Simulation summary

formula & symmetry & functional & lowest optical phonon frequency at Γ (imaginary shown as negative) [cm^-1] & 300 K lattice-scattering resistivity in the basal plane [μΩ cm] & e-ph resistivity at 300 K (I ∥ c) [μΩ cm] & λ_e-ph & electronic mean free path at T = 300 K [nm] \\
\hline
Ti2NbC2N & #107 & DFT-PBEsol & 210.2 & 19.62 & 19.72 & 0.633 & 4.797 \\